{"compound": "baddeleyite (ZrO2)", "system": "interstitial N atom, charge 0, spin 1/2, about C1 symmetry, nucleus: Zr with 7 O at 2.08 to 2.32 Å and 1 N at 2.22 Å, 2.22 Å from the atom with the most spin", "method": "PBEsol on HSE06 geometries", "remark": "this charge is never the stable one; the isotropic part is numerically unsure by about 3 MHz; the isotropic part lacks core polarization", "⁹¹Zr isotropic hyperfine coupling constant [MHz]": 5.82}